crystal, system, theory, signed vertical distance of Pt above the clean slab's top atoms [angstrom], deviation of the platinum atom from the regular lattice position [angstrom], Pt–Si nearest-neighbour distance [angstrom], Pt–Ti nearest-neighbour distance [angstrom], partial charge on Pt from Bader analysis [e], largest atomic displacement in the host lattice [angstrom]
Pt_Ti defect at a depth of 0.6 Å in Si/Ti-terminated C54-TiSi2(131), a < b < c setting, rev-vdW-DF2, -0.80, 0.20, 2.51, 3.02, -1.23, 0.15